Computed values

| Compound | Method | Remark | Result |
|---|---|---|---|
| I-42d CuInSe2(110) on I-42d CdGeAs2(110) | HSE06 | not checked against measurements | valence band offset (CuInSe2 relative to CdGeAs2) -0.25 eV; conduction band offset (CuInSe2 relative to CdGeAs2) 0.04 eV |
| BaS(100)/YF3(010) interface | r²SCAN+rVV10 | - | work of separation per unit area 0.39 J/m2; minimum distance across the interface d_min 2.66 Å; interface dipole -0.76 eV |
| P63/mmc Tm(0001) on Imm2 SrSi6N8(010) | r²SCAN+rVV10 | this method failed a lab check: work of separation | work of separation per unit area 3.30 J/m2 |
| LuMg(111)/AlTi4N3(0001) interface | r²SCAN+rVV10 | - | work of separation per unit area 2.89 J/m2; minimum distance across the interface d_min 2.88 Å; ΔΦ (LuMg relative to AlTi4N3) -1.11 eV |
| crystalline AlMo/amorphous ZrO2 interface, with 4.5 O/nm² at the interface | r²SCAN with HSE06 band edges | a learned potential made the glass; doubtful | Φ_Bp 4.115 eV |
| YF3(010)/LuNiSb(110) stack | r²SCAN+rVV10 with HSE06 band edges | - | valence band offset (YF3 relative to LuNiSb) -7.25 eV; conduction band offset (YF3 relative to LuNiSb) 2.72 eV |
| Cr2AlC(0001)/CaF2(111) interface | r²SCAN+rVV10 | this method failed a lab check: work of separation | work of separation per unit area 0.71 J/m2 |
| F-43m AlP(110) on P-4m2 InGaP2(112) [zincblende (110)] | HSE06 | not checked against measurements | valence band offset (AlP relative to InGaP2) -0.78 eV; conduction band offset (AlP relative to InGaP2) -0.31 eV |
| NiMnSb(111)/hexagonal BN(0001) interface | r²SCAN+rVV10 | - | minimum distance across the interface d_min 2.92 Å; interface dipole 0.93 eV |
| Tl(0001) on top of MgGa2O4(001) | r²SCAN+rVV10 with HSE06 band edges | - | Φ_Bn 1.06 eV |
| Au(001) on top of ZnF2(110) | r²SCAN+rVV10 | this method failed a lab check: a work of adhesion's change between two substrates | interface separation energy 0.55 J/m2; work of adhesion (limited to the metal's work of cohesion) 0.55 J/m2; contact angle 127 degrees |
| tetragonal MoO2(101)/AlSb(110) stack | r²SCAN+rVV10 with HSE06 band edges | this method failed a lab check: a barrier's change between two metals on one substrate | Φ_Bn 1.16 eV; Φ_Bp 0.39 eV |
| Ag2SiS3(001)/CaO(100) interface | r²SCAN+rVV10 | - | work of separation per unit area 0.59 J/m2; minimum distance across the interface d_min 2.26 Å; interface dipole 1.10 eV |
| Cr(110) on top of TiAl-terminated Ti3AlN(111) | r²SCAN+rVV10 | - | interface separation energy 4.62 J/m2; work of adhesion (limited to the metal's work of cohesion) 4.62 J/m2; contact angle 62 degrees; interfacial separation 2.21 Å |
| Ge/In0.0625Al0.1875Ga0.75As0.75P0.25 heterojunction (substrate: Ge(110)) | HSE06 with spin–orbit coupling | this method failed a lab check: barrier for electrons | conduction band offset (In0.0625Al0.1875Ga0.75As0.75P0.25 relative to Ge) 0.162 eV |
| VB2(10-12)/In4Sn3O12(001) interface | r²SCAN+rVV10 | this method failed a lab check: work of separation | work of separation per unit area 2.73 J/m2 |
| I4/mcm Ta2B(001) on I4/mmm Pt2Si(100) | r²SCAN+rVV10 | - | work of separation per unit area 4.62 J/m2; minimum distance across the interface d_min 2.60 Å; ΔΦ (Ta2B relative to Pt2Si) -0.44 eV |
| Zr2Ni on BAs(001) | r²SCAN | - | interface energy E_int -0.31 J/m2 |
| NiSi on top of Si(100), with Pt segregation | r²SCAN | - | interface energy E_int 0.97 J/m2 |
| InAs(110)/RbDyS2(10-14) stack | r²SCAN+rVV10 with HSE06 band edges | 4f levels left out | valence band offset (InAs relative to RbDyS2) 1.22 eV; conduction band offset (InAs relative to RbDyS2) -1.63 eV |
| NbB on top of InGaP2(110) | r²SCAN with HSE06 band edges | this method failed its lab check | Φ_Bn 0.84 eV; Φ_Bp 0.89 eV |
| In(101) on Sr-ended SrZrO3(101) (orthorhombic perovskite structure) | r²SCAN+rVV10 with HSE06 band edges | - | Φ_Bn 1.52 eV |
| GaSb(110)/CrSBr(001) stack | r²SCAN+rVV10 with HSE06 band edges | - | valence band offset (GaSb relative to CrSBr) 1.45 eV; conduction band offset (GaSb relative to CrSBr) 0.33 eV |
| SnF4(001)/AlInAs2(001) [zincblende (100)] stack | r²SCAN+rVV10 with HSE06 band edges | - | valence band offset (SnF4 relative to AlInAs2) -5.19 eV; conduction band offset (SnF4 relative to AlInAs2) -1.05 eV |